Calculated properties

compound & space group & system & method & remark & result \\
\hline
cubic Ru & Fm-3m, cubic & tensile loading in the [210] direction, uniaxial stress state & DFT-r2SCAN & past the first instability in r2SCAN & min. phonon freq. (7.5% tensile strain, small-supercell q-points, excl. Γ acoustic modes, imaginary if < 0) -2.56 THz; min. phonon freq. (10% tensile strain, small-supercell q-points, excl. Γ acoustic modes, imaginary if < 0) -3.62 THz; min. phonon freq. (15% tensile strain, small-supercell q-points, excl. Γ acoustic modes, imaginary if < 0) -4.44 THz \\
PH* + * → H* + P* on Rh(100), with * a surface site & - & - & harmonic transition-state theory on r²SCAN+rVV10//rev-vdW-DF2 & the same calculation in rev-vdW-DF2 missed its lab check on barriers; the saddle is mainly another motion than the bond's breaking & log10 k_f(200 °C) in s⁻¹ 6.9; log10 k_f(300 °C) in s⁻¹ 8.1; log10 k_f(400 °C) in s⁻¹ 8.8; log10(k_rev/s⁻¹) at 300 °C, per site at unit coverages 3.6 \\
amorphous Ga-Zn oxide (Ga:Zn = 5:1) & - & O atom (bonded to 3 Ga; 3.58 Å from the defect) at an O vacancy holding one H (charge +1; as H on metal; the missing O was bonded to 3 Ga; nearest metals Ga at 1.6 Å, Ga at 1.9 Å, Ga at 3.0 Å, Ga at 3.2 Å and Ga at 3.6 Å) & LAK on r²SCAN geometries & such values missed their lab check; a learned potential made the glass; includes a lasting rearrangement of the glass; the sign means little, as η is near 1 & NQCC C_Q for ¹⁷O 4.68 MHz \\
amorphous InGaZnO4 & - & reaction In-O + H2S → In-SH + H-O of one molecule with one In-O bond, at one 2.19 Å bond picked as typical, with the attacked In bonded to 6 O, and the leaving O to 4 In at angles of 108°, 112° and 139° to the bond & r²SCAN on r²SCAN+rVV10 geometries & barely checked against measurements; a learned potential made the glass; other bonds change too; probably about 0.2 eV too low, to judge by coupled cluster on molecules; the search is unsure in glasses with a metal; the attacked bond doesn't fully break & barrier height ΔE‡ relative to the infinitely separated molecule and glass 3.08 eV; barrier to reaction from the molecule's energetically most favourable state beside the bond 0.32 eV \\